With HSE, we obtain for an O vacancy with added NH near the interface of amorphous Al<sub>2</sub>O<sub>3</sub> on amorphous In<sub>3</sub>GaZn<sub>2</sub>O<sub>8</sub> (at a depth of 0.4 Å in amorphous In<sub>3</sub>GaZn<sub>2</sub>O<sub>8</sub> from interface 1) (remark: one site in one model; a metastable level; the glass itself may hold the carrier; includes a wider rearrangement of the stack; this method missed its lab check) an E<sub>t</sub> − E<sub>v</sub> (+3/+2), a-In<sub>3</sub>GaZn<sub>2</sub>O<sub>8</sub> of 1.93 eV.

Calculations on oxygen vacancy with incorporated sulfur near the interface between amorphous HfO<sub>2</sub> and the amorphous In<sub>3</sub>GaZn<sub>2</sub>O<sub>8</sub> beneath it (at a depth of 0.5 Å in amorphous In<sub>3</sub>GaZn<sub>2</sub>O<sub>8</sub> from interface 1) with HSE (remark: one site in one model; a metastable level; the glass itself may hold the carrier; this method missed its lab check) yield an E<sub>t</sub> − E<sub>v</sub> (+2/+1), a-In<sub>3</sub>GaZn<sub>2</sub>O<sub>8</sub> of 1.96 eV and an E<sub>t</sub> − E<sub>v</sub> (+1/0), a-In<sub>3</sub>GaZn<sub>2</sub>O<sub>8</sub> of 0.45 eV.